DFT-r2SCAN predicts that 12R-Ba4ZrRu3O12 has a bulk modulus of 132 GPa. DFT-r2SCAN gives Co2Si3 (P-3m1) a net magnetic moment of 0.00 μB/atom. DFT-HSE06 gives Ba3TiS5 (I4/mcm) a theoretical least direct gap of 2.25 eV. DFT-r2SCAN gives NaSnF5 (C2/c) a theoretical band gap of 5.51 eV. BSE on r2SCAN gives BaSr5O6 (C2/m) a linear dichroism of the O K edge of 0.50 Mb and a depth of the O K edge's first peak under the conduction band by the Bethe-Salpeter equation of -0.8 eV. Experiment gives NbRhP (Pnma) a superconducting temperature of 4.08 K (C37 (Co2Si type)). anisotropic Eliashberg theory in PBEsol gives NbRhP (Pnma) a superconducting temperature by anisotropic Eliashberg theory of 7.6 K. DFT-PBEsol gives the (116) face of SrRh2P2 (I4/mmm) a surface energy of 0.97 J/m2. DFT-r2SCAN gives CaGa4O7 (C2/c) a shear modulus of 37 GPa and a Young's modulus of 99 GPa.